Calculated properties

Within r²SCAN, orthorhombic IrRuCoTa [Pmmm, #47] is found to have a ħω_p of 4.59 eV, a square root of the mean-square Fermi velocity of 4.22 ×10⁵ m/s, a product of resistivity and mean free path of 10.5 ×10⁻¹⁶ Ω m², a minimum unscreened plasma frequency of 3.33 eV, a max. plasma freq. of 5.37 eV and a resistivity × MFP along the best axis of 7.68 ×10⁻¹⁶ Ω m². Cs2Pd2Au [R-3m] was studied in r2SCAN+rVV10, where its ħω_p equals 3.60 eV, its square root of the mean-square Fermi velocity equals 6.00 ×10⁵ m/s, its product of resistivity and mean free path equals 25.7 ×10⁻¹⁶ Ω m², its minimum unscreened plasma frequency equals 1.58 eV, its max. plasma freq. equals 4.27 eV and its resistivity × MFP along the best axis equals 18.7 ×10⁻¹⁶ Ω m². Within r²SCAN, TlSr2CaCu2O7 [P4/mmm] is found to have a ħω_p of 2.51 eV, a square root of the mean-square Fermi velocity of 4.50 ×10⁵ m/s, a product of resistivity and mean free path of 38.0 ×10⁻¹⁶ Ω m², a minimum unscreened plasma frequency of 0.53 eV, a max. plasma freq. of 3.05 eV and a resistivity × MFP along the best axis of 26.3 ×10⁻¹⁶ Ω m². Within r²SCAN, Ta6Mo5Pt [Immm] is found to have a ħω_p of 4.47 eV, a square root of the mean-square Fermi velocity of 5.31 ×10⁵ m/s, a product of resistivity and mean free path of 14.2 ×10⁻¹⁶ Ω m², a minimum unscreened plasma frequency of 4.23 eV, a max. plasma freq. of 4.86 eV and a resistivity × MFP along the best axis of 12.5 ×10⁻¹⁶ Ω m². La3ScAl8 [P3m1] was studied in r²SCAN, where its ħω_p equals 3.25 eV, its square root of the mean-square Fermi velocity equals 3.66 ×10⁵ m/s, its product of resistivity and mean free path equals 18.6 ×10⁻¹⁶ Ω m², its minimum unscreened plasma frequency equals 3.16 eV, its max. plasma freq. equals 3.44 eV and its resistivity × MFP along the best axis equals 16.4 ×10⁻¹⁶ Ω m². Within r²SCAN, tetragonal In<sub>4</sub>Sc<sub>4</sub>La<sub>5</sub> [I4/m, #87] is found to have a ħω_p of 1.59 eV, a square root of the mean-square Fermi velocity of 2.18 ×10⁵ m/s, a product of resistivity and mean free path of 45.1 ×10⁻¹⁶ Ω m², a minimum unscreened plasma frequency of 1.25 eV, a max. plasma freq. of 2.11 eV and a resistivity × MFP along the best axis of 25.2 ×10⁻¹⁶ Ω m². Within r²SCAN, hexagonal Pd<sub>3</sub>Ni<sub>3</sub>Ge<sub>2</sub>Si [P-62m, #189] is found to have a ħω_p of 3.84 eV, a square root of the mean-square Fermi velocity of 5.34 ×10⁵ m/s, a product of resistivity and mean free path of 18.3 ×10⁻¹⁶ Ω m², a minimum unscreened plasma frequency of 3.74 eV, a max. plasma freq. of 4.03 eV and a resistivity × MFP along the best axis of 16.0 ×10⁻¹⁶ Ω m². Within r²SCAN, tetragonal NiNbGe [I4/mmm, #139] is found to have a ħω_p of 2.55 eV, a square root of the mean-square Fermi velocity of 3.37 ×10⁵ m/s, a product of resistivity and mean free path of 27.2 ×10⁻¹⁶ Ω m², a minimum unscreened plasma frequency of 2.25 eV, a max. plasma freq. of 3.05 eV and a resistivity × MFP along the best axis of 20.0 ×10⁻¹⁶ Ω m². hexagonal ZnCo<sub>6</sub>As<sub>4</sub> [P-6m2, #187] was studied in r²SCAN, where its ħω_p equals 2.74 eV, its square root of the mean-square Fermi velocity equals 3.05 ×10⁵ m/s, its product of resistivity and mean free path equals 22.3 ×10⁻¹⁶ Ω m², its minimum unscreened plasma frequency equals 2.52 eV, its max. plasma freq. equals 3.13 eV and its resistivity × MFP along the best axis equals 16.3 ×10⁻¹⁶ Ω m². tetragonal GaAuAg<sub>2</sub> [P4/mmm, #123] was studied in r²SCAN, where its ħω_p equals 8.18 eV, its square root of the mean-square Fermi velocity equals 12.0 ×10⁵ m/s, its product of resistivity and mean free path equals 9.06 ×10⁻¹⁶ Ω m², its minimum unscreened plasma frequency equals 7.73 eV, its max. plasma freq. equals 8.40 eV and its resistivity × MFP along the best axis equals 8.66 ×10⁻¹⁶ Ω m². SrNiIrSi2 [I-4m2] was studied in r²SCAN, where its ħω_p equals 4.30 eV, its square root of the mean-square Fermi velocity equals 5.08 ×10⁵ m/s, its product of resistivity and mean free path equals 14.6 ×10⁻¹⁶ Ω m², its minimum unscreened plasma frequency equals 4.09 eV, its max. plasma freq. equals 4.40 eV and its resistivity × MFP along the best axis equals 13.3 ×10⁻¹⁶ Ω m². Within r2SCAN+rVV10, rhombohedral SnAuS<sub>2</sub> [R-3m, #166] is found to have a ħω_p of 3.39 eV, a square root of the mean-square Fermi velocity of 5.13 ×10⁵ m/s, a product of resistivity and mean free path of 22.5 ×10⁻¹⁶ Ω m², a minimum unscreened plasma frequency of 2.81 eV, a max. plasma freq. of 4.33 eV and a resistivity × MFP along the best axis of 13.9 ×10⁻¹⁶ Ω m². BaMg2InGa [I4mm] was studied in r²SCAN, where its ħω_p equals 4.57 eV, its square root of the mean-square Fermi velocity equals 7.31 ×10⁵ m/s, its product of resistivity and mean free path equals 17.7 ×10⁻¹⁶ Ω m², its minimum unscreened plasma frequency equals 4.20 eV, its max. plasma freq. equals 5.23 eV and its resistivity × MFP along the best axis equals 14.9 ×10⁻¹⁶ Ω m². Within r²SCAN, Na5Cu3(PO4)4 [P-1] is found to have a ħω_p of 0.96 eV, a square root of the mean-square Fermi velocity of 2.43 ×10⁵ m/s, a product of resistivity and mean free path of 129 ×10⁻¹⁶ Ω m², a minimum unscreened plasma frequency of 0.08 eV, a max. plasma freq. of 1.64 eV and a resistivity × MFP along the best axis of 44.1 ×10⁻¹⁶ Ω m². monoclinic Pt<sub>2</sub>BaSb<sub>2</sub> [P2<sub>1</sub>/m, #11] was studied in r²SCAN, where its ħω_p equals 4.03 eV, its square root of the mean-square Fermi velocity equals 5.44 ×10⁵ m/s, its product of resistivity and mean free path equals 17.8 ×10⁻¹⁶ Ω m², its minimum unscreened plasma frequency equals 2.44 eV, its max. plasma freq. equals 4.73 eV and its resistivity × MFP along the best axis equals 13.2 ×10⁻¹⁶ Ω m². Within r²SCAN, tetragonal Ni<sub>2</sub>YLaB<sub>2</sub>N<sub>2</sub> [P4mm, #99] is found to have a ħω_p of 4.43 eV, a square root of the mean-square Fermi velocity of 4.68 ×10⁵ m/s, a product of resistivity and mean free path of 12.4 ×10⁻¹⁶ Ω m², a minimum unscreened plasma frequency of 4.38 eV, a max. plasma freq. of 4.46 eV and a resistivity × MFP along the best axis of 12.2 ×10⁻¹⁶ Ω m². Within r²SCAN, tetragonal Pt<sub>3</sub>PdRh<sub>2</sub> [P4/mmm, #123] is found to have a ħω_p of 6.43 eV, a square root of the mean-square Fermi velocity of 4.15 ×10⁵ m/s, a product of resistivity and mean free path of 5.50 ×10⁻¹⁶ Ω m², a minimum unscreened plasma frequency of 5.70 eV, a max. plasma freq. of 6.77 eV and a resistivity × MFP along the best axis of 4.77 ×10⁻¹⁶ Ω m². Within r²SCAN, cubic RhRuFeTi [F-43m, #216] is found to have a ħω_p of 3.55 eV, a square root of the mean-square Fermi velocity of 5.40 ×10⁵ m/s, a product of resistivity and mean free path of 21.9 ×10⁻¹⁶ Ω m² and a degree of transport spin polarisation of -4 %. Sr2Ru2GeN [Immm] was studied in r²SCAN, where its ħω_p equals 4.25 eV, its square root of the mean-square Fermi velocity equals 5.54 ×10⁵ m/s, its product of resistivity and mean free path equals 16.8 ×10⁻¹⁶ Ω m², its minimum unscreened plasma frequency equals 0.56 eV, its max. plasma freq. equals 5.81 eV and its resistivity × MFP along the best axis equals 9.46 ×10⁻¹⁶ Ω m². orthorhombic Ru<sub>3</sub>Ta [Imm2, #44] was studied in r²SCAN, where its ħω_p equals 5.77 eV, its square root of the mean-square Fermi velocity equals 5.58 ×10⁵ m/s, its product of resistivity and mean free path equals 8.71 ×10⁻¹⁶ Ω m², its minimum unscreened plasma frequency equals 4.07 eV, its max. plasma freq. equals 7.14 eV and its resistivity × MFP along the best axis equals 5.84 ×10⁻¹⁶ Ω m². orthorhombic AlCo<sub>2</sub>B<sub>2</sub> [Cmmm, #65] was studied in r²SCAN, where its ħω_p equals 3.66 eV, its square root of the mean-square Fermi velocity equals 3.55 ×10⁵ m/s, its product of resistivity and mean free path equals 13.7 ×10⁻¹⁶ Ω m², its minimum unscreened plasma frequency equals 2.49 eV, its max. plasma freq. equals 4.19 eV and its resistivity × MFP along the best axis equals 10.6 ×10⁻¹⁶ Ω m². LaYNi2Al4 [Amm2] was studied in r²SCAN, where its ħω_p equals 3.59 eV, its square root of the mean-square Fermi velocity equals 4.46 ×10⁵ m/s, its product of resistivity and mean free path equals 18.4 ×10⁻¹⁶ Ω m², its minimum unscreened plasma frequency equals 2.85 eV, its max. plasma freq. equals 4.24 eV and its resistivity × MFP along the best axis equals 13.3 ×10⁻¹⁶ Ω m². hexagonal Sc<sub>3</sub>SbN<sub>2</sub> [P6<sub>3</sub>/mmc, #194] was studied in r²SCAN, where its ħω_p equals 4.83 eV, its square root of the mean-square Fermi velocity equals 5.79 ×10⁵ m/s, its product of resistivity and mean free path equals 13.5 ×10⁻¹⁶ Ω m², its minimum unscreened plasma frequency equals 3.22 eV, its max. plasma freq. equals 5.46 eV and its resistivity × MFP along the best axis equals 11.3 ×10⁻¹⁶ Ω m². LaAu3Ga2 [C2/m] was studied in r²SCAN, where its ħω_p equals 3.42 eV, its square root of the mean-square Fermi velocity equals 4.53 ×10⁵ m/s, its product of resistivity and mean free path equals 20.6 ×10⁻¹⁶ Ω m², its minimum unscreened plasma frequency equals 2.76 eV, its max. plasma freq. equals 4.24 eV and its resistivity × MFP along the best axis equals 13.6 ×10⁻¹⁶ Ω m². NiRh6Ga [C2/m] was studied in r²SCAN, where its ħω_p equals 3.47 eV, its square root of the mean-square Fermi velocity equals 2.59 ×10⁵ m/s, its product of resistivity and mean free path equals 12.5 ×10⁻¹⁶ Ω m², its minimum unscreened plasma frequency equals 2.95 eV, its max. plasma freq. equals 3.73 eV and its resistivity × MFP along the best axis equals 11.4 ×10⁻¹⁶ Ω m². Within r²SCAN, Sr2Au4Zn2Ga [I4/mmm] is found to have a ħω_p of 5.94 eV, a square root of the mean-square Fermi velocity of 9.24 ×10⁵ m/s, a product of resistivity and mean free path of 13.6 ×10⁻¹⁶ Ω m², a minimum unscreened plasma frequency of 5.89 eV, a max. plasma freq. of 5.96 eV and a resistivity × MFP along the best axis of 13.4 ×10⁻¹⁶ Ω m². Within r²SCAN, orthorhombic Ga<sub>5</sub>Ir<sub>6</sub>Sc [Immm, #71] is found to have a ħω_p of 3.32 eV, a square root of the mean-square Fermi velocity of 4.73 ×10⁵ m/s, a product of resistivity and mean free path of 24.5 ×10⁻¹⁶ Ω m², a minimum unscreened plasma frequency of 3.05 eV, a max. plasma freq. of 3.49 eV and a resistivity × MFP along the best axis of 19.2 ×10⁻¹⁶ Ω m². Within r²SCAN, tetragonal Ga<sub>2</sub>ZnNi<sub>3</sub> [P4/mmm, #123] is found to have a ħω_p of 6.56 eV, a square root of the mean-square Fermi velocity of 6.53 ×10⁵ m/s, a product of resistivity and mean free path of 7.66 ×10⁻¹⁶ Ω m², a minimum unscreened plasma frequency of 6.55 eV, a max. plasma freq. of 6.58 eV and a resistivity × MFP along the best axis of 7.46 ×10⁻¹⁶ Ω m². cubic Fe<sub>2</sub>HfSc [Fm-3m, #225] was studied in r²SCAN, where its ħω_p equals 3.56 eV, its square root of the mean-square Fermi velocity equals 2.60 ×10⁵ m/s and its product of resistivity and mean free path equals 11.1 ×10⁻¹⁶ Ω m². Within r²SCAN, Sr2RhPdAl4 [Amm2] is found to have a ħω_p of 4.11 eV, a square root of the mean-square Fermi velocity of 5.67 ×10⁵ m/s, a product of resistivity and mean free path of 17.6 ×10⁻¹⁶ Ω m², a minimum unscreened plasma frequency of 3.18 eV, a max. plasma freq. of 4.76 eV and a resistivity × MFP along the best axis of 14.1 ×10⁻¹⁶ Ω m². hexagonal PtIr<sub>2</sub>Mg<sub>3</sub>Y<sub>3</sub> [P-62m, #189] was studied in r²SCAN, where its ħω_p equals 2.90 eV, its square root of the mean-square Fermi velocity equals 3.32 ×10⁵ m/s, its product of resistivity and mean free path equals 22.3 ×10⁻¹⁶ Ω m², its minimum unscreened plasma frequency equals 2.58 eV, its max. plasma freq. equals 3.45 eV and its resistivity × MFP along the best axis equals 14.8 ×10⁻¹⁶ Ω m². Within r²SCAN, tetragonal Rh<sub>4</sub>ScGe<sub>6</sub> [I-42m, #121] is found to have a ħω_p of 2.76 eV, a square root of the mean-square Fermi velocity of 3.36 ×10⁵ m/s, a product of resistivity and mean free path of 25.2 ×10⁻¹⁶ Ω m², a minimum unscreened plasma frequency of 2.18 eV, a max. plasma freq. of 3.01 eV and a resistivity × MFP along the best axis of 22.4 ×10⁻¹⁶ Ω m².